First-principles data

HSE06 run on Al8SiCN4S2 [Amm2] finished: density of states within about 0.4 eV of the Fermi level = 0.061 states/eV per atom
r2SCAN+rVV10 run on GaPt4Sc5 [P4/mmm] (remark: doubtful) finished: density of states within about 0.2 eV of the Fermi level = 0.503 states/eV per atom